Computed values

Calculations on a (100) TiO2/GeO2 SL (anatase) (period of 1 + 1 cation planes, relaxed to zero stress) with DFT-LDA (remark: not checked against measurements) yield an energy relative to 0.5 anatase TiO2 + 0.5 rutile GeO2 of 161.6 meV per formula unit.
Calculations on the aqueous cleavage of the B-O bond of [B(OH)2F-OSiH3]⁻ (a cluster model of borosilicate glass) by acid hydrolysis with H3O⁺ (1 M etchant, +3 explicit H2O, dissociative route) with PBE0-D3(BJ)/SMD//B3LYP-D4 (remark: this method missed its lab check; the change with temperature is unreliable) yield a log10 of the Eyring rate per bond in s⁻¹ (80 °C, 1 mol/L of etchant) of 7.6 and a log10 of the Eyring rate per bond in s⁻¹ (160 °C, 1 mol/L of etchant) of 7.3.
Calculations on the reaction [C5H13O2Si]* + Ru(tmm)(CO)3 → [C5H13O2Si]Ru(tmm)(CO)2* + CO (Ru(tmm)(CO)3 = tricarbonyl(trimethylenemethane)ruthenium) at a full inhibitor layer of trimethoxy(propyl)silane (bound by Si(nPr)(OMe)3 + H* → SiC5H13O2* + CH4O; 2.5 per nm²), less one molecule per cell, on amorphous HfO2 film surface with an areal OH density of 6.7/nm² (1.19 nm² periodic slab, gas held at 10 Pa) with transition-state theory on optB88-vdW//r2SCAN+rVV10 (remark: not checked against measurements; an unconfirmed saddle; one patch of a glass that a learned potential made; with estimated vibrations) yield a log10 of the net rate per site in s⁻¹, ignoring competing reactions (150 °C) of -12.8, a log10 of the net rate per site in s⁻¹, ignoring competing reactions (250 °C) of -10.7 and a log10 of the net rate per site in s⁻¹, ignoring competing reactions (350 °C) of -9.2.
Calculations on dissociation of adsorbed CH2CHCHC into CHCHCHC* and H* on Al-terminated θ-CuAl2(001) with r2SCAN+rVV10//rev-vdW-DF2 (remark: the same calculation in rev-vdW-DF2 missed its lab check) yield an activation barrier from the adsorbed reactant of 1.53 eV.
With HSE06-D3(BJ)//r2SCAN+rVV10 with a CCSD(T) cluster correction, we obtain for the etch step (*O)2SiF2 + FNO(g) → (*O)SiF3 + *ONO (FNO breaking the Si-O back bond; once the site has reacted with 1 HF) on a-SiO2 with 4.1 surface OH sites per nm² (1.45 nm² slab cell, reaction at the Si with starting bonds of 1.57 and 1.58 Å to F and 1.60 and 1.61 Å to O, of which the 1.61 Å one is cleaved) (remark: not checked against measurements; one patch of a glass that a learned potential made; one site of one small amorphous model; the surface is metastable, as it has a lower form) an adsorption energy before reaction (negative if bound) of -0.46 eV and a reaction energy (from the separated reactants to the product) of -0.43 eV.
Calculations on tetragonal P42/nmc ZrO2 co-doped with Sc on 3.12% of cation sites and F on 1.56% of anion sites (cell and ions relaxed to zero stress, single Zr31ScO63F SQS cell) with hybrid DFT (HSE06) (remark: not checked against measurements) yield a calculated band gap (counting any defect levels) of 5.7 eV.
With r2SCAN+rVV10, we obtain for the P21/c monoclinic phase of ZrO2 with Lu dopants on 3.12% of cation sites and Ta co-dopants on 3.12% (cell and ions relaxed to zero stress, single Zr30LuTaO64 SQS cell) an effective coordination number of Lu of 6.8, a mean bond length of Lu of 2.223 Å, an effective coordination number of Zr of 6.7, a mean bond length of Zr of 2.142 Å, an effective coordination number of Ta of 6.6 and a mean bond length of Ta of 2.046 Å.
Calculations on a N2 molecule at an interstitial site in amorphous InGaZnO with an In:Ga:Zn ratio of 5:1:6 (at a site beside a void where it rests at charge 0 as an N2 molecule, with N bonded to Zn at 2.42 Å, and N bonded to Zn at 2.31 Å, Fermi level at the conduction band minimum, against N2 gas) with hybrid DFT (HSE06) (remark: a learned potential made the glass; not checked against measurements; without dispersion; one site in one model) yield a formation energy (charge 0) of 1.61 eV.
Calculations on Mo_Ga in zinc blende GaAs (F-43m, cubic) (defect charge of -1) with hybrid DFT (HSE06) (remark: from a small supercell, whose images affect the defect strongly) yield a distance from Mo to As (the 4 nearest As) of 2.44 Å and a stretching force constant between Mo and As (the 4 nearest As) of 9.6 eV/Å².
Calculations on V_C-Si_C in 4H-SiC (P6_3mc, hexagonal) (4H polytype, charge -1, spin 1/2, on the quasi-cubic site of C and the quasi-cubic site of C, about C1 symmetry, nucleus: Si with 4 Si at 2.17 to 2.22 Å, part of the defect, 3.35 Å from the atom with the most spin) with hybrid DFT (HSE06) (remark: the isotropic part lacks core polarization) yield an isotropic ²⁹Si hyperfine coupling a of 4.00 MHz and an axial ²⁹Si hyperfine coupling b (A∥ = a + 2b) of 0.50 MHz.
With RPBE on rescaled rev-vdW-DF2 geometries, we obtain for Cu in place of one Si atom 0.5 Å below the Si-terminated tetragonal MoSi2(112) surface (remark: the same calculation in rev-vdW-DF2 missed its lab check on pure metals) a substitution energy (Cu taken from solid Cu, Si returned to solid Si) of 0.36 eV and a segregation energy (from the like site 4.4 Å deep, negative if this site is favored) of -1.36 eV.
Calculations on an O atom (bonded to 1 In and 2 Ga; to 2 In and 2 Ga without the defect; 2.01 Å from the defect) at interstitial H (charge -1; as a hydroxyl; nearest metals Ga at 2.5 Å, In at 2.5 Å, Ga at 2.5 Å, Ga at 2.8 Å and In at 2.9 Å) in amorphous In-Ga mixed oxide with a molar In-to-Ga ratio of 1:5 with DFT (r2SCAN) (remark: not checked against measurements; a learned potential made the glass; metals trap two of the electrons, and in HSE06 such forms are almost never as stable as charge +1; without the cell's charged background, about 0.2 eV higher per unit of positive charge; with the core hole its sign may differ) yield an initial-state O 1s binding-energy shift (relative to its element's mean in the defect-free film) of -0.09 eV and an initial-state O 1s binding-energy shift (relative to the same atom without the defect) of -0.11 eV.